Calculated properties

- CaAu2Sn2 (P4/nmm): r2SCAN average Bader volume of Ca 15.9 Å3, average Bader volume of Au 28.4 Å3, average Bader volume of Sn 24.3 Å3
- rhombohedral LaFeCo2 (#166): r2SCAN ΔHf 0.03 eV per atom
- Sc3Co (Cmcm): r2SCAN ΔHf -0.12 eV per atom
- tetragonal Pt2CuGa (#139): r2SCAN C11 284 GPa, C12 183 GPa, C13 185 GPa, C33 258 GPa, C44 81.0 GPa, C66 108 GPa
- Sr3Y3MgS8 (R-3m): r2SCAN+rVV10 shear modulus μ 40.7 GPa, Young's modulus (Y) 101 GPa, ν 0.25, crystal density 3.65 g/cm3, inverse volume compressibility 66.8 GPa, universal anisotropy factor AU 0.84
- monoclinic Ca2InVO6 (#14): r2SCAN ΔHf -2.71 eV per atom
- monoclinic Hg3ZrSe2Cl6 (#14): r2SCAN+rVV10 B0 24 GPa
- orthorhombic TmPdAs (#62): r2SCAN Bader partial charge averaged over Tm sites 1.67 e, Bader partial charge averaged over Pd sites -0.55 e, Bader partial charge averaged over As sites -1.12 e